Computed values

r²SCAN predicts that Pb_Ge (site 1 of 3) in La2Cu3GaGe4 (lanthanum copper gallium germanide) [P-4m2] (1 in 16) has a unit-cell edge length a of 4.288 Å, a lattice parameter c of 10.27 Å, an average of the 4 shortest interatomic distances from the doping site of 2.648 Å and an atomic volume change ΔΩ/Ω0 of 1.514 %. r²SCAN predicts that Ga4BNP4 [Cm] has a unit-cell edge length a of 11.71 Å, a cell length b of 3.608 Å and a lattice parameter c of 8.875 Å.